Q: What does HISS give for amorphous gallium zinc oxide (2:1 Ga:Zn) with one O replaced by Cl (remark: a learned potential made the glass; not checked against measurements)?
A: The width (standard deviation) of the distribution over sites of V_O filling energies (from half a molecule of Cl<sub>2</sub>, charge going from 0 to +1, E<sub>F</sub> = E<sub>CBM</sub>) is 0.39 eV and the width (standard deviation) of the distribution over sites of V_O filling energies (from half a molecule of Cl<sub>2</sub>, charge going from +2 to +1, E<sub>F</sub> = E<sub>CBM</sub>) is 0.22 eV.